DFT results

With HSE06, we obtain for AlGa₄BN₆ in R3 (remark: without LO-TO splitting) a maximum zone-center phonon frequency (no LO-TO splitting) of 811 cm⁻¹. With r2SCAN+D3(BJ)-ATM+SOC, we obtain for GaIrO₄ in I4₁md an average volume per atom of 10.2 Å^3/atom. With HSE12+SOC, we obtain for ordered In₀.₆Al₀.₄P₀.₆Sb₀.₄ in R3m (+2.25% shear strain between [11-20] and [0001]) a calculated E_g^dir of 0.214 eV, an energy relative to the unstrained structure of 1.290 meV per atom and a stress in shear of 0.683 GPa. With PET-MAD-S 1.6+D3(BJ) (machine-learned potential), we obtain for bixbyite In₂O₃ in Ia-3 (+1.5% biaxial strain in the (111) plane) an energy relative to the unstrained structure of 4.650 meV per atom and an average in-plane stress (tensile positive) of 3.746 GPa. With r2SCAN, we obtain for Ga₂In₅As₃P₄ in R3m a mass density of 4.980 g/cm³, a ⟨d_NN⟩ of 2.506 Å, a lattice parameter a of 4.147 Å, a unit cell dimension c of 71.34 Å and an average nearest-neighbor distance at the 4-coordinate P site of 2.527 Å. Calculations on TaLuO₄ in P2/c with MACE-MPA-0 (machine-learned potential) yield a softest optical mode frequency at q = 0 (negative if unstable) of 86.34 cm⁻¹. With MACE-MPA-0 (machine-learned potential), we obtain for BiAlSe₂ in C2/c a K_0 of 60 GPa. Calculations on HfZrNbN3 in P63mc with PET-OMat-S (machine-learned potential) yield an average volume per atom of 11.5 Å^3/atom. With r2SCAN+D4, we obtain for In₂Ca₂O₅ in I-42m a softest optical mode frequency at q = 0 (negative if unstable) of 154.7 cm⁻¹, an average electronic part of the relative permittivity of 3.950, an orientationally averaged refractive index in the long-wavelength limit of 1.988 and a birefringence Δn (n_e − n_o) of 0.064. Calculations on AgZrMg₄ in P4/mmm with SCAN+rVV10 yield an average volume per atom of 20.4 Å^3/atom. With GW (G0W0 from HSE06), we obtain for chalcopyrite CuInS2 in I-42d (+3% biaxial strain in the (001) plane, other dimensions held) a calculated E_g^dir of 0.898 eV. Experimentally, unstrained CuInS2 (chalcopyrite, I-42d) has a band gap of 1.5 eV. Calculations on ordered In₁.₅Al₁.₅NAs₂ in P3m1 with PBEsol yield a formation energy from the elements of -0.18 eV per atom. Calculations on CdPb3S3Se in R3m with r2SCAN+rVV10+SOC yield an average volume per atom of 25.1 Å^3/atom. With LDA, we obtain for RuOs₃Se₈ in R-3 (remark: doubtful: it includes the strain energy of another functional's geometry) a formation energy from the elements of -0.32 eV per atom. With PBEsol, we obtain for LaSb₂B₂N in I4/mmm a ρ × λ parallel to the c axis of 47.92 10⁻¹⁶ Ω m². Calculations on P2Te5 in C2/m (on the lattice of As2Te5) with rVV10 (remark: without LO-TO splitting) yield a maximum zone-center phonon frequency (no LO-TO splitting) of 261 cm⁻¹. Calculations on AlZrB₄ in Pmma (2 + 2 superlattice) with r2SCAN yield an electron-phonon resistivity at 300 K of 15.9 micro-ohm cm. Calculations on RuInLiH₆ in P312 with HSE06 yield a calculated E_g^dir of 3.215 eV. Calculations on Zn₂MgCaSr₂N₄ in Amm2 with r2SCAN yield a harmonic average of the effective mass of holes over crystal directions of 0.734 mₑ. With HSE06, we obtain for Zn₄Ag₂Rh in I4/mmm an electronic density of states near the Fermi level (within about 0.2 eV) of 0.241 states/eV per atom. With PBEsol, we obtain for Na4BaP2 in R-3m a C13 of 14.81 GPa, a C33 of 48.35 GPa, a C44 of 16.87 GPa, a ν_VRH of 0.244, a longitudinal acoustic velocity (polycrystalline average) of 4.496 km s⁻¹ and a transverse sound velocity v_t of the polycrystalline aggregate of 2.615 km s⁻¹. Calculations on SiGeO4 in P1 (at 6 GPa) with r2SCAN yield a calculated E_g^dir of 5.357 eV. With GFN1-xTB (tight binding), we obtain for AlIn₂P₂As in I-4m2 (at 3 GPa) an average volume per atom of 23.8 Å^3/atom. Calculations on Co3Cu in I4/mmm with PBEsol yield a softest optical mode frequency at q = 0 (negative if unstable) of 178.3 cm⁻¹. Calculations on NaTaN2 in R-3m (at 2.5 GPa) with PBEsol yield a softest optical mode frequency at q = 0 (negative if unstable) of 83.58 cm⁻¹. Calculations on Fr5CuO2Te in P4/mmm (-3% biaxial strain in the (110) plane, other dimensions held) with PBEsol yield an energy relative to the unstrained structure of 11.26 meV per atom and an average in-plane stress (tensile positive) of -1.695 GPa. With rVV10, we obtain for Sc3AsS2Se4 in Cm (+2.25% uniaxial strain along [010], other dimensions held) a calculated band-gap energy of 0.84 eV. With PBEsol, we obtain for CdRhIrTi in F-43m a formation energy from the elements of -0.47 eV per atom. Calculations on BiRhHf in F-43m with N12 (remark: without LO-TO splitting) yield a maximum zone-center phonon frequency (no LO-TO splitting) of 187 cm⁻¹. Calculations on MoI₆ in R-3 (at 8 GPa) with vdW-DF3-opt2 yield an average volume per atom of 28.4 Å^3/atom. With HSE06, we obtain for MoCuAl in P4/nmm an electronic density of states near the Fermi level (within about 0.2 eV) of 0.309 states/eV per atom. Calculations on AlGa₂ScSb₄ in C2/m with r2SCAN yield a softest optical mode frequency at q = 0 (negative if unstable) of 47.39 cm⁻¹.